{"formula": "SnSiGe2", "sg": "Pmc2_1, no. 26", "xc": "DFT (PBEsol)", "lowest zone-center optical phonon frequency (negative if imaginary) [cm-1]": 40.13}
{"formula": "D022 Ni3Mo", "xc": "DFT (PBEsol)", "remark": "without LO-TO splitting", "highest optical phonon frequency at Γ [cm-1]": 264}
{"formula": "strontium metasilicate (SrSiO3)", "sg": "Pm-3m, no. 221", "case": "uniaxial strain ε = -2.4% along [110]", "xc": "DFT (r2SCAN)", "ΔE vs. the undeformed cell [meV/atom]": 7.947, "tension-positive uniaxial stress [GPa]": -10.76}
{"formula": "ScSbSe3", "sg": "P21/m", "case": "+1% uniaxial strain along [100]", "xc": "HSE06+D3(BJ)", "calculated minimum direct band gap [eV]": 1.281, "ΔE vs. the undeformed cell [meV/atom]": 0.591, "tension-positive uniaxial stress [GPa]": 0.743}
{"formula": "Lu2AgAsSe2", "sg": "I-4m2, no. 119", "case": "constrained to the AgIn2AsSe2 lattice", "xc": "optB88-vdW", "lowest zone-center optical phonon frequency (negative if imaginary) [cm-1]": 24.17}
{"formula": "MoHfGe", "sg": "Pnma, no. 62", "xc": "r2SCAN+SOC", "mean atomic volume [Å^3/atom]": 17.1}
{"formula": "Na2KP", "sg": "Pmmn, no. 59", "case": "+0.75% biaxial strain parallel to (001)", "xc": "WC", "lowest zone-center optical phonon frequency (negative if imaginary) [cm-1]": 47.46}
{"formula": "AlScIn2N4", "sg": "Cm", "xc": "PET-OMAD-S (machine-learned potential)", "remark": "without LO-TO splitting", "highest optical phonon frequency at Γ [cm-1]": 616}
{"formula": "KRbCs2H4", "sg": "Cmmm, no. 65", "xc": "r2SCAN+D3(BJ)", "formation energy per atom [eV/atom]": -0.27}
{"formula": "CuTlSSe", "sg": "I212121", "xc": "PET-MAD-S 1.6 (machine-learned potential)", "mean atomic volume [Å^3/atom]": 23.8}
{"formula": "HfSc2MgO6", "sg": "R-3, no. 148", "xc": "DFT (r2SCAN)", "mean atomic volume [Å^3/atom]": 12.0}
{"formula": "HfAl2N2", "sg": "R-3m, no. 166", "xc": "HSE06+D3(BJ)", "formation energy per atom [eV/atom]": -1.08}